Computed values

CsKP$_{2}$O$_{4}$ (C2) by TASK => calculated minimum vertical band gap 4.146 eV
Ta$_{2}$O$_{5}$ (Pmmn), -3% uniaxial strain along [010] by PBEsol => softest optical mode frequency at q = 0 (negative if unstable) 22.05 1/cm, lattice thermal conductivity at 300 K, averaged over x, y and z 8.845 W/(m·K), mean κ$_{lat}$ of the monoisotopic crystal at T = 300 K 8.850 W/(m·K); vs lab value: Ta2O5 (phase not stated): thermal conductivity = 0.12 W/(m K) (cross-plane, 0.5-2.0 um sputtered film on silicon)
AsSCl (P2$_{1}$/m) by HSE06+D3 => softest optical mode frequency at q = 0 (negative if unstable) -120.1 1/cm
Au2O3 (Fdd2) by r²SCAN+D4 (remark: doubtful: it includes the strain energy of another functional's geometry) => E$_{form}$ -0.16 eV atom⁻¹; vs lab value: formation enthalpy = -12.98 kJ/mol (298 K)